## amorphous Si3N4 (4.3 NH2 and 4.3 NH per nm²) with WF6 chemisorbed at a surface N-H site as N-WF5* after loss of HF, reaction WF5* + H2 → WHF4* + HF, simulation cell cross-section 1.16 nm²
HSE06-D3(BJ)//r2SCAN+rVV10 with a ωB97M-V cluster correction results
remark: not checked against measurements; its edge-sharing tetrahedra may be unusually reactive; one patch of a glass that a learned potential made; the precursor's own reaction is doubtful; the products lie above the transition state; the slab has a lower form
TS energy relative to separated reactants: 1.05 eV

## OH-terminated amorphous Al2O3 (7.2 OH nm⁻²), reaction O-H* + MoCp2H2 → O-MoH2(C5H5)* + CpH (MoCp2H2 = bis(cyclopentadienyl)dihydridomolybdenum) at a full inhibitor layer of acetic acid (bound by AcOH + OH* → C2H3O2* + H2O; 5.4 per nm²), less one molecule per cell,, simulation cell cross-section 1.11 nm²
rev-vdW-DF2//r2SCAN+rVV10 results
remark: not checked against measurements; a higher saddle may lie on the way; an unconfirmed saddle; one patch of a glass that a learned potential made; the reference layer relaxed to a lower form; the slab has a lower form
TS energy relative to separated reactants: 3.30 eV
activation barrier from the adsorbed state: 3.98 eV
ΔE‡ shift of the TS level by the inhibitor (inhibited − uninhibited, best site on each): 2.66 eV

## OH-terminated amorphous SiO2 (4.1 OH nm⁻²), reaction O-[C2H6ClSi]* + Hf(NMe2)4 → O-Hf(NMe2)3* + [C2H6ClSi]NMe2 (Hf(NMe2)4 = tetrakis(dimethylamido)hafnium) at a full inhibitor layer of dichlorodimethylsilane (bound by SiMe2Cl2 + H* → SiC2H6Cl* + HCl; 2.8 per nm²), simulation cell cross-section 1.45 nm²
rev-vdW-DF2//r2SCAN+rVV10 results
remark: not checked against measurements; an unconfirmed saddle; one patch of a glass that a learned potential made; the slab has a lower form
TS energy relative to separated reactants: 2.14 eV
activation barrier from the adsorbed state: 2.74 eV

## clean Ru(0001) surface, reaction [C5H7O2]* + RuCpEt(CO)2 → [C5H7O2]Ru(C5H5)Et(CO)* + CO (RuCpEt(CO)2 = dicarbonyl(cyclopentadienyl)(ethyl)ruthenium) at a full inhibitor layer of acetylacetone (enol) (bound by Hacac → C5H7O2* + ½ H2; 2.5 per nm²), less one molecule per cell,, simulation cell cross-section 1.57 nm²
r2SCAN+rVV10 results
remark: not checked against measurements; from a constrained structure, not a true saddle
TS energy relative to separated reactants: 0.12 eV
activation barrier from the adsorbed state: 1.04 eV

## clean W(110) surface, reaction Mo(NtBu)2(NMe2)2 → Mo(NtBu)2(NMe2)* + NMe2* (Mo(NtBu)2(NMe2)2 = bis(tert-butylimido)bis(dimethylamido)molybdenum) at a full inhibitor layer of butanal (bound by butanal → C4H7O* + ½ H2; 4.0 per nm²), simulation cell cross-section 1.48 nm²
optB88-vdW//r2SCAN+rVV10 results
remark: not checked against measurements; a structure isn't fully relaxed; from a constrained structure, not a true saddle; the inhibitors move aside, over an unknown barrier
TS energy relative to separated reactants: 3.90 eV
activation barrier from the adsorbed state: 4.89 eV
ΔE‡ shift of the TS level by the inhibitor (inhibited − uninhibited, best site on each): 8.70 eV

## OH-terminated amorphous HfO2 (6.7 OH nm⁻²), reaction [C2H5O]* + HfCl4 → Cl* + [C2H5O]HfCl3 at a full inhibitor layer of ethanol (bound by EtOH + OH* → C2H5O* + H2O; 5.9 per nm²), simulation cell cross-section 1.19 nm²
optB88-vdW//r2SCAN+rVV10 results
remark: not checked against measurements; from a constrained structure, not a true saddle; one patch of a glass that a learned potential made; the top may be a constrained point on the way into the layer
TS energy relative to separated reactants: -0.12 eV

## clean Cu(111) surface, reaction [C6H6N]* + SiH2I2 → I* + [C6H6N]SiH2I at a full inhibitor layer of aniline (bound by aniline → C6H6N* + ½ H2; 5.4 per nm²), simulation cell cross-section 1.48 nm²
rev-vdW-DF2//r2SCAN+rVV10 results
remark: not checked against measurements; a lower path may exist; from a constrained structure, not a true saddle
TS energy relative to separated reactants: 4.42 eV
activation barrier from the adsorbed state: 4.72 eV

## bare TiN(100), reaction [C4H9S]* + TiCl4 → Cl* + [C4H9S]TiCl3* at a full inhibitor layer of butanethiol (bound by BuSH → C4H9S* + ½ H2; 5.6 per nm²), 1.78 nm² cell
rev-vdW-DF2//r2SCAN+rVV10 results
remark: not checked against measurements; a higher saddle may lie on the way; from a constrained structure, not a true saddle; the reference layer relaxed to a lower form; the top may be a constrained point on the way into the layer
TS energy relative to separated reactants: 2.61 eV